Formula, Case, Theory, Remark, Result
amorphous indium zinc oxide with an atomic In:Zn ratio of 2:1, "O atom (bonded to 3 In and 1 Zn at 2.06 to 2.30 Å), sample 6, generated by quenching, no defect introduced", r2SCAN with semicore states, such values missed their lab check; a learned potential made the glass, quadrupole coupling C_Q of ¹⁷O 1.46 MHz
a-Ga2O3, "O atom (bonded to 3 Ga; 2.85 Å from the defect) at an O vacancy (charge 0; the missing O was bonded to 3 Ga; nearest metals Ga at 1.6 Å, Ga at 1.8 Å, Ga at 2.1 Å, Ga at 3.1 Å and Ga at 3.3 Å)", HSE06 on r2SCAN geometries, such values missed their lab check; a learned potential made the glass, quadrupole coupling C_Q of ¹⁷O 4.56 MHz
"amorphous mixed oxide of indium, gallium and zinc in the atomic proportions 1:3:2", "O atom (bonded to 3 Ga; 2.09 Å from the defect) at an O vacancy with one H 3.9 Å away (charge -1; as H on metal; the missing O was bonded to 1 Ga and 3 Zn; the metals nearest to the vacant site are Ga at 1.6 Å, Zn at 1.6 Å, Ga at 2.0 Å, Ga at 3.2 Å and Ga at 3.3 Å)", LAK on r2SCAN geometries, "such values missed their lab check; a learned potential made the glass; it may ionize in a larger cell; metals trap two of the electrons, and in HSE06 such forms are almost never as stable as charge +1", quadrupole coupling C_Q of ¹⁷O 4.78 MHz
amorphous gallium zinc oxide with an atomic Ga:Zn ratio of 2:1, "O atom (neighbours Ga at 1.80 Å (which has 4 O), Ga at 1.85 Å (3 O), Zn at 1.91 Å (4 O); 2.83 Å from the defect) at an O vacancy holding two H (charge 0; as two H on metals; the missing O was bonded to 3 Ga; nearest metals Ga at 1.8 Å, Ga at 2.1 Å, Ga at 2.2 Å, Zn at 3.4 Å and Ga at 3.5 Å)", HSE06 on r2SCAN geometries, such values missed their lab check; a learned potential made the glass, quadrupole coupling C_Q of ¹⁷O 4.78 MHz; field-gradient asymmetry η 0.31
amorphous In-Zn oxide (In:Zn = 1:3), "O atom (of a hydroxyl; neighbours Zn at 2.06 Å (which has 4 O), Zn at 2.07 Å (4 O), Zn at 2.12 Å (4 O); H at 0.972 Å; 0.97 Å from the defect) at interstitial H (charge +1; as a hydroxyl; nearest metals Zn at 2.3 Å, Zn at 2.4 Å, Zn at 2.5 Å, Zn at 2.8 Å and In at 3.3 Å)", LAK on r2SCAN geometries, such values missed their lab check; a learned potential made the glass; includes a lasting rearrangement of the glass, quadrupole coupling C_Q of ¹⁷O -5.45 MHz; field-gradient asymmetry η 0.77
"amorphous mixed oxide of indium, gallium and zinc in the atomic proportions 2:1:2", "O atom (bonded to 2 In, 1 Ga and 1 Zn; to 1 In, 1 Ga and 1 Zn without the defect; 2.66 Å from the defect) at an O vacancy holding one H (charge -1; as H on metal; the missing O was bonded to 2 In and 1 Ga; nearest metals Ga at 1.6 Å, In at 1.6 Å, In at 2.8 Å, Ga at 3.2 Å and Zn at 3.5 Å)", r2SCAN, "such values missed their lab check; a learned potential made the glass; it may ionize in a larger cell; metals trap two of the electrons, and in HSE06 such forms are almost never as stable as charge +1", quadrupole coupling C_Q of ¹⁷O 1.14 MHz; field-gradient asymmetry η 0.58
amorphous indium zinc oxide with an atomic In:Zn ratio of 5:1, "O atom (bonded to 3 In; 3.91 Å from the defect) at interstitial H (charge -1; as a hydroxyl; nearest metals In at 2.7 Å, In at 2.7 Å, In at 2.9 Å, In at 3.3 Å and In at 3.3 Å)", r2SCAN, "such values missed their lab check; a learned potential made the glass; metals trap two of the electrons, and in HSE06 such forms are almost never as stable as charge +1; includes a lasting rearrangement of the glass", quadrupole coupling C_Q of ¹⁷O 5.08 MHz; field-gradient asymmetry η 0.35
amorphous In-Ga-Zn oxide (In:Ga:Zn = 2:1:1), "O atom (bonded to 2 In, 1 Ga and 1 Zn; 3.33 Å from the defect) at an O vacancy with one H 3.4 Å away (charge -1; as H on metal; the missing O was bonded to 3 In and 1 Zn; the metals nearest to the vacant site are Ga at 1.6 Å, In at 1.7 Å, In at 2.4 Å, Zn at 3.0 Å and In at 3.6 Å)", r2SCAN, "such values missed their lab check; a learned potential made the glass; metals trap two of the electrons, and in HSE06 such forms are almost never as stable as charge +1", quadrupole coupling C_Q of ¹⁷O 1.30 MHz; field-gradient asymmetry η 0.84
amorphous gallium zinc oxide with an atomic Ga:Zn ratio of 5:1, "O atom (bonded to 3 Ga; 3.53 Å from the defect) at interstitial H (charge +1; as a hydroxyl; nearest metals Ga at 2.4 Å, Ga at 2.5 Å, Ga at 2.7 Å, Ga at 3.1 Å and Ga at 3.4 Å)", r2SCAN, such values missed their lab check; a learned potential made the glass; includes a lasting rearrangement of the glass, quadrupole coupling C_Q of ¹⁷O 6.64 MHz; field-gradient asymmetry η 0.21
"amorphous mixed oxide of indium, gallium and zinc in the atomic proportions 10:1:1", "O atom (bonded to 4 In at 2.13 to 2.24 Å), sample 5, generated by quenching, no defect introduced", r2SCAN with semicore states, such values missed their lab check; a learned potential made the glass, quadrupole coupling C_Q of ¹⁷O -2.22 MHz
amorphous In-Ga-Zn oxide (In:Ga:Zn = 2:3:1), "O atom (bonded to 2 In and 1 Ga; 2.94 Å from the defect) at an O vacancy holding one H (charge -1; as H on metal; the missing O was bonded to 1 In and 2 Ga; nearest metals Ga at 1.7 Å, In at 1.8 Å, Ga at 2.1 Å, Ga at 3.0 Å and Ga at 3.5 Å)", LAK on r2SCAN geometries, "such values missed their lab check; a learned potential made the glass; the structure isn't a minimum in HSE06; metals trap two of the electrons, and in HSE06 such forms are almost never as stable as charge +1; includes a lasting rearrangement of the glass", quadrupole coupling C_Q of ¹⁷O 5.19 MHz
amorphous Ga-Zn oxide (Ga:Zn = 1:2), "O atom (bonded to 3 Zn; 2.99 Å from the defect) at interstitial H (charge +1; as a hydroxyl; nearest metals Zn at 2.3 Å, Zn at 2.4 Å, Ga at 2.6 Å, Zn at 2.7 Å and Zn at 3.1 Å)", HSE06 on r2SCAN geometries, "such values missed their lab check; a learned potential made the glass; includes a lasting rearrangement of the glass; the sign means little, as η is near 1", quadrupole coupling C_Q of ¹⁷O 4.90 MHz